First-principles data

C4H5N3Se (P-1) | r²SCAN+D3(BJ) | lowest q = 0 optical phonon frequency ν_opt (minus sign if imaginary) 29.50 cm^-1
Co3Ir4V (I4/mmm, No. 139) | PET-OMat-S (machine-learned potential) | lowest q = 0 optical phonon frequency ν_opt (minus sign if imaginary) 94.53 cm^-1
Al2As3Ga2Sb (P3m1, No. 156) | GFN1-xTB (tight binding) | lowest q = 0 optical phonon frequency ν_opt (minus sign if imaginary) 24.15 cm^-1
Sn2BiGaSe2S3 (Cm) | PET-OMat-S (machine-learned potential) | lowest q = 0 optical phonon frequency ν_opt (minus sign if imaginary) -113.4 cm^-1
Li2CdMg (F-43m) | PET-OMAD-S (machine-learned potential) | lowest q = 0 optical phonon frequency ν_opt (minus sign if imaginary) 162.0 cm^-1
ZrAgGa (P63/mmc) | PBEsol | lowest q = 0 optical phonon frequency ν_opt (minus sign if imaginary) 39.73 cm^-1
P4Pd4Zr3 (I-42m, No. 121) | PET-MAD-S 1.6 (machine-learned potential) | lowest q = 0 optical phonon frequency ν_opt (minus sign if imaginary) -64.80 cm^-1
Sc2MnIr3 (P-3m1) | PET-OMat-S (machine-learned potential) | lowest q = 0 optical phonon frequency ν_opt (minus sign if imaginary) 111.5 cm^-1
C24H15F6O8PSe8 (P-1, No. 2) | rVV10 | lowest q = 0 optical phonon frequency ν_opt (minus sign if imaginary) -973.9 cm^-1
AsGa4P3 (R3m, No. 160) | PBEsol | lowest q = 0 optical phonon frequency ν_opt (minus sign if imaginary) 55.99 cm^-1
CdInBiTe (R3m) | SevenNet-0+D3(BJ) (machine-learned potential) | lowest q = 0 optical phonon frequency ν_opt (minus sign if imaginary) 28.80 cm^-1
C28H20F4N6 (P21/m) | rVV10 | lowest q = 0 optical phonon frequency ν_opt (minus sign if imaginary) 22.48 cm^-1